First-principles data

| crystal | space group | system | theory | remark | result |
|---|---|---|---|---|---|
| Ta–N bond-breaking step in wet etching of surface-oxidized tantalum nitride by aqueous H₂O₂ (TaO(OH)₂-NHTaO(OH)₂ cluster, no O–O scission) | - | explicit solvation by 3 further H2O, 1 mol dm⁻³ etchant, mechanism in which the metal first coordinates the new ligand | ωB97M-V/SMD//B3LYP-D4 | this method missed its lab check; the metal has fewer neighbors than in many solids, so may react far more easily than its film; the metal may hold too few waters; ωB97M-V's barriers on metals are below measured ones; forms with a further bridge, which can be much lower, were left out | contribution of implicit solvation to the free energy of activation at 25 °C 33.9 kJ mol⁻¹; ZPE correction to the activation free energy at 25 °C -3.8 kJ mol⁻¹; thermal enthalpy contribution to ΔG‡ at 25 °C -2.2 kJ mol⁻¹; contribution of the entropy of activation to ΔG‡ at 25 °C (−TΔS‡) 3.9 kJ mol⁻¹ |
| amorphous phase of GeSe | - | reaction Ge-Se + CH3OH → Ge-OCH3 + H-Se of one molecule with one Ge-Se bond, single reaction site picked for a low TS: breaking bond 2.36 Å, first shell of attacked Ge 4 Se, first shell of leaving Se 2 Ge, angle at leaving atom 97° | r2SCAN+rVV10 | a learned potential made the glass; a higher saddle may lie on the way | ΔE_ZPE at the TS (vs. free gas + empty glass) -0.11 eV |
| clean Mo(110) | - | band of the antisymmetric deformation of CH3 bonded to Mo and Si (the higher in wavenumber of 2 such; 2 modes per cell) at the reacting site after the step SiHMe3 → SiMe3* + H*, in-plane cell area of 1.1 nm² | PBEsol | not checked against measurements; the product may have lower forms | per-cell infrared absorption intensity for light polarized normal to the surface 0.2 km/mol |
| reaction BH₃* + Cl* → BH₂* + HCl* on the W(110) surface | - | - | r2SCAN+rVV10//rev-vdW-DF2 | the same calculation in rev-vdW-DF2 missed its lab check | energy barrier measured from the isolated adsorbed reactants 2.47 eV |
| diffusion of the interstitial B along the coincidence interface of NiAl(110) with O-terminated α-quartz SiO2(0001) | - | coincidence-site match of 15:8 surface cells, θ = 30°, SiO₂ strain 2.9%, 0.8% | r2SCAN | this method missed its lab check; an idealized interface; some host atoms leave their sites in the lowest form | energy change on moving the defect from bulk NiAl to the boundary (negative if energetically favourable) -3.45 eV |
| BN | F-43m | C on N's site next to Si on B's site, charge +1, spin 1/2, about C3v symmetry, nucleus: N with 4 B at 1.56 to 1.58 Å, 2.43 Å from the atom with the most spin, mean of 3 alike | DD-PBE0 on HSE06 geometries | probably depends on the cell's size | isotropic hyperfine parameter A_iso of ¹⁴N 4.53 MHz; ¹⁴N dipolar HFCC A_dip (A∥ = A_iso + 2A_dip) 4.43 MHz; quadrupolar coupling constant CQ for nitrogen-14 0.57 MHz; Voronoi spin population of the atom 0.070 electrons |
| tetragonal SrTiO₃ | I4/mcm | Rh_{Ti} defect, N↑ − N↓ equivalent to 2 μB at q = +1 and 1 μB at q = 0 | r2SCAN | depends on the cell's size; may include a distortion of the host itself; such values missed their lab check | emission linewidth at 0 K for electron capture by the +1 charge state 0.50 eV |
| Ge-Si bond breaking by H2O in the water-solvated GeH₂(SiH₃)-SiH₃ cluster model of SiGe | - | +6 explicit H2O, pure H2O, direct, no adduct, not the lowest path found | ωB97M-V/C-PCM//B3LYP-D4 | this method missed its lab check; rough, as a constrained structure stands in for a saddle; ωB97M-V's barriers for Ge and SiGe are far above those from measured etch rates | free energy of activation ΔG_act (25 °C, max. rise from reactants or any prior minimum) 206.2 kJ mol⁻¹ |
| gas-phase dissociative ionization e⁻ + V(O)Et3 → V(O)Et2⁺ + C2H5 + 2 e⁻ | - | - | PBE0-D3(BJ)//ωB97X-D3(BJ) | not checked against measurements | Eth (thermochemical, 0 K) 8.96 eV |
| CH2NH adsorbed on Al/Cu-terminated θ-CuAl2(101) | - | - | detailed balance with unit sticking on optB88-vdW//rev-vdW-DF2 | the same calculation in rev-vdW-DF2 missed its lab check on binding energies | desorption rate constant at 200 °C, log10(k/s⁻¹) 0.4; desorption rate constant at 300 °C, log10(k/s⁻¹) 3.4; desorption rate constant at 400 °C, log10(k/s⁻¹) 5.5 |
| the gas-phase dissociation SbCl3(SMe2)⁻ → SbCl2(SMe2)⁻ (as loosely held pieces) + Cl | - | - | ωB97M-V//ωB97X-D3(BJ) | not checked against measurements; a ground state's spin is unsure | ΔE_diss(0 K) 3.19 eV |
| clean Si₀.₇₅Ge₀.₂₅(001)-(2×1) with ain-plane = a_Si (ε = −1.0%) | - | reaction Se (adatom) + Si (top layer) → Se (top layer) + Si (adatom) (an adatom's exchange into the top layer), A = 2.36 nm² per surface cell | transition-state theory on RPBE//r2SCAN+rVV10 | not checked against measurements; a bare dimer is flat rather than buckled in some state; one random arrangement of the alloy; this method's largest rise lies between other states | log₁₀ of the first-order rate constant for barrier crossing at 400 °C, in s⁻¹ 1.5; log₁₀ of the first-order rate constant for barrier crossing at 600 °C, in s⁻¹ 4.2; log₁₀ of the first-order rate constant for barrier crossing at 800 °C, in s⁻¹ 5.8; log₁₀ of the first-order rate constant for barrier crossing at 1000 °C, in s⁻¹ 7.0 |